Calculated properties

When CoNiAl in P3m1 ((10-10) plane strained biaxially by -2.25%, remaining dimensions unchanged) is calculated with PBEsol (remark: doubtful), the E_strain is 15.23 meV per atom.

When Sr3Ni2O5 in Immm (-1.2% isotropic strain within the (100) plane) is calculated with PBE, the longest Ni bond length in the first coordination shell is 1.932 Å and the perpendicular strain ε_⊥ along the (100) normal is 0.883 %.

We ran r2SCAN on BaS in P63/mmc (NiAs-type starting geometry) and found that its total energy with respect to the NaCl-type structure is 104.0 meV per atom.

We ran PBE on Zr2CSn MAX phase in P63/mmc and found that its DOS within ~0.2 eV of E_F is 0.412 states/eV per atom.